{"compound": "Si: silicon with 3 Si added, structure 8015c2", "method": "PBEsol", "energy from the start [eV]": -1.69}
{"compound": "HfO2: monoclinic HfO2 with 2 N added and 1 O removed, in charge state −2, structure bed711", "method": "PBEsol", "energy from the start [eV]": -0.15}
{"compound": "TiN: the TiN(001) surface with 1 Cl, 1 O and 1 Ti added, structure a3fd1b", "method": "PBEsol", "energy from the start [eV]": -1.41}
{"compound": "BN: monolayer hexagonal BN with 3 Si added, structure 85a205", "method": "PBEsol", "energy from the start [eV]": -0.87}
{"compound": "In2O3: In2O3 with 1 Ga, 1 Sn and 1 H added, and 2 In and 1 O removed, in charge state +2, structure 61ec16", "method": "PBEsol", "energy from the start [eV]": -0.75}
{"compound": "GaAs: GaAs with 2 N and 1 H added, and 2 As and 1 Ga removed, in charge state −2, structure 5d473d", "method": "PBEsol", "energy from the start [eV]": 0.02}
{"compound": "MgO: MgO with 3 N added, in charge state +1, structure 6f0f87", "method": "PBEsol", "energy from the start [eV]": -0.67}
{"compound": "GaN: GaN with 1 C and 1 O added, and 1 N removed, in charge state +2, structure 031a81", "method": "PBEsol", "energy from the start [eV]": -4.56}
{"compound": "SiO2: α-quartz with 2 O added, structure bc11dd", "method": "r²SCAN", "energy from the start [eV]": -2.69}
{"compound": "AlN: AlN with 5 N added, in charge state +2, structure fe63ff", "method": "r²SCAN", "energy from the start [eV]": -0.76}
{"compound": "4H-SiC cell containing 2 extra O and 1 extra H (structure no. 729761)", "method": "PBEsol", "energy from the start [eV]": -3.42}
{"compound": "MoS2: monolayer MoS2 with 2 C and 2 H added, and 2 S removed, structure c31b6c", "method": "PBEsol", "energy from the start [eV]": -0.25}